{"compound": "α-cristobalite SiO2(101) with 4.9 single silanols per nm²", "system": "intact adsorbed ZrCl4, coverage 0.61 per nm²", "method": "r2SCAN on r2SCAN+rVV10 geometries", "adsorbate-induced VL shift vs. the surface before adsorption [eV]": 0.70}